Calculated properties

LDA (VWN) predicts that the (11-20) surface plane of trigonal lanthanum bismuth sulfide (La₃BiS₂) [P-3m1] (slab thickness = 6.4 Å) has an electronic DOS in a window of about ±0.2 eV centered on the Fermi energy of 0.514 states/eV per atom. HSE12s gives tetragonal MoB(100) surface (slab thickness = 7.8 Å) an electronic DOS in a window of about ±0.2 eV centered on the Fermi energy of 0.526 states/eV per atom. HSE06 hybrid DFT gives the (110) surface of RuIr3 [P4/mmm] (5.7 Å film) (remark: doubtful) an electronic DOS in a window of about ±0.2 eV centered on the Fermi energy of 0.817 states/eV per atom. optB86b-vdW gives the (0001) surface of D024 TiPt3 [P63/mmc] (4.5 Å film) an electronic DOS in a window of about ±0.2 eV centered on the Fermi energy of 1.230 states/eV per atom. DFT (PBEsol) gives the (10-11) surface plane of trigonal copper tin phosphide (Cu₂SnP₂) [P-3m1] (slab thickness = 11.8 Å) an electronic DOS in a window of about ±0.2 eV centered on the Fermi energy of 0.427 states/eV per atom. DFT-LDA gives the (001) surface plane of orthorhombic strontium magnesium germanide (SrMgGe₃) [Cmcm] (slab thickness = 8.1 Å) an electronic DOS in a window of about ±0.2 eV centered on the Fermi energy of 0.328 states/eV per atom. r2SCAN meta-GGA predicts that tetragonal intermetallic Fe₃PtNi₂(110) surface [P4/mmm] (slab thickness = 3.6 Å) has an electronic DOS in a window of about ±0.2 eV centered on the Fermi energy of 0.861 states/eV per atom and a largest local magnetic moment (spin contribution) of 3.305 μB. HSE06 hybrid DFT gives the (010) surface plane of monoclinic niobium vanadium carbide (NbVC) [C2/m] (slab thickness = 7.5 Å) an electronic DOS in a window of about ±0.2 eV centered on the Fermi energy of 0.423 states/eV per atom. HSE06 hybrid DFT gives the (10-10) surface plane of hexagonal iridium boride (Ir₂B₃) [P6₃/mmc] (slab thickness = 5.4 Å) an electronic DOS in a window of about ±0.2 eV centered on the Fermi energy of 0.097 states/eV per atom. BLYP predicts that tetragonal intermetallic PdCu₃(100) surface [I4/mmm] (slab thickness = 3.7 Å) (remark: doubtful: the k-mesh, or the interpolation on it, may be too coarse) has an electronic DOS in a window of about ±0.2 eV centered on the Fermi energy of 0.458 states/eV per atom. r2SCAN meta-GGA gives the (110) surface plane of orthorhombic scandium gold silicide (ScAu₂Si) [Cmcm] (slab thickness = 11.1 Å) an electronic DOS in a window of about ±0.2 eV centered on the Fermi energy of 0.484 states/eV per atom. DFT (PBEsol) predicts that tetragonal intermetallic Rh₅Pd(101) surface [P4/mmm] (slab thickness = 10.4 Å) has an electronic DOS in a window of about ±0.2 eV centered on the Fermi energy of 1.545 states/eV per atom. AM05 gives a (101) film of Hf3Zn2In (about 12 Å thick ({301} on the underlying tetragonal axes), with Cu for the outermost Zn) an electronic DOS in a window of about ±0.2 eV centered on the Fermi energy of 0.975 states/eV per atom. r2SCAN meta-GGA gives tetragonal intermetallic Pd₅Zn₄Al [P4/mmm] an electronic DOS in a window of about ±0.2 eV centered on the Fermi energy of 0.313 states/eV per atom. HSE06 hybrid DFT predicts that hexagonal intermetallic Ta₂Fe₃Co(10-10) surface [P6₃/mmc] (slab thickness = 12.2 Å) has an electronic DOS in a window of about ±0.2 eV centered on the Fermi energy of 0.487 states/eV per atom, an electron spin polarization in an energy window around E_F of 18.86 % and a largest local magnetic moment (spin contribution) of 3.343 μB. DFT (PBEsol) gives the (100) surface plane of orthorhombic tungsten molybdenum germanide (WMo₂Ge₆) [Fmmm] (slab thickness = 7.0 Å) an electronic DOS in a window of about ±0.2 eV centered on the Fermi energy of 0.737 states/eV per atom.